{"formula": "NpIr2Si2", "sg": "P4/nmm", "xc": "r2SCAN", "volume per atom [Å³/atom]": 16.9}
{"formula": "PbFe2Te4", "sg": "C2/m, monoclinic", "xc": "r2SCAN+rVV10", "volume per atom [Å³/atom]": 30.9}
{"formula": "SrMnO2", "sg": "P63mc, hexagonal", "xc": "r2SCAN+U", "computed E_g (direct) [eV]": 2.22}
{"formula": "manganese ditelluride", "sg": "Pa-3, cubic", "xc": "PBE", "largest site-resolved magnetic moment [μ_B]": 3.22, "magnetisation μ_0M [T]": 0.00, "modulus of the electron spin polarization P(E_F) [%]": 0.0, "E(lowest non-FM order) − E(FM) [meV per magnetic atom]": -13, "experimental value": "ordered moment = 5 μB (pyrite, for Mn)"}
{"formula": "KTl", "sg": "Cmce, orthorhombic", "xc": "r2SCAN", "crystal density [g/cm³]": 5.04, "energy above the lowest-energy combination of other phases [meV atom⁻¹]": -16, "atomization energy per atom [eV per atom]": 1.65}
{"formula": "NbTeSe", "sg": "C2/m, monoclinic", "xc": "r2SCAN+D4", "E_form [eV per atom]": -0.74}
{"formula": "Li2Y3CuGe3", "sg": "Amm2, orthorhombic", "xc": "PBEsol, from the elastic constants", "polycrystalline longitudinal sound velocity [km/s]": 5.20, "v_t (polycrystal) [km/s]": 3.17, "elastic Debye temperature [K]": 387}
{"formula": "potassium peroxide", "sg": "I4/mmm, tetragonal", "xc": "r2SCAN+U", "net magnetic moment μ [Bohr magnetons per atom]": 0.50}
{"formula": "RbV2HSe2", "sg": "P4/mmm, tetragonal", "xc": "r2SCAN", "crystal density [g/cm³]": 4.77, "atomization energy per atom [eV per atom]": 3.92}
{"formula": "NbMnRu2", "sg": "Fm-3m", "xc": "r2SCAN", "remark": "the magnetic order is undecided", "largest site-resolved magnetic moment [μ_B]": 3.83, "magnetisation μ_0M [T]": 0.00, "modulus of the electron spin polarization P(E_F) [%]": 0.0, "E(lowest non-FM order) − E(FM) [meV per magnetic atom]": -2}
{"formula": "BiAsO4", "sg": "P3121", "xc": "PBE", "crystal density [g/cm³]": 5.51, "atomization energy per atom [eV per atom]": 4.29, "experimental value": "BiAsO4 (phase not stated): density = 7.14 g/cm³"}
{"formula": "Fe4Ni5Ge3", "sg": "I-4m2, tetragonal", "xc": "r2SCAN", "bulk elastic modulus [GPa]": 188}